Compound & Space group & Case & Theory & Result \\
\hline
BaAuP & P-3m1, #164 & neutral Ba vacancy (VBa), supercell size: 54 atoms & r²SCAN+SOC & near-Fermi-level density of states (DOS, window half-width ≈ 0.4 eV) 0.136 states/eV per atom \\
IrRh2Co3Ni2 & C2/m & - & MACE-MPA-0 (machine-learned potential) & G_Hill 123.1 GPa; Young's modulus (Voigt–Reuss–Hill average) 314.3 GPa; max. Γ phonon freq. (computed cell) 251.9 1/cm; alloy formation enthalpy from the I4/mmm parent compounds IrRh2Ni5 and IrRh2Co5 -1.866 meV/atom; Poisson's ratio (Voigt–Reuss–Hill average) 0.277; vL (polycrystal) 5.880 km/s \\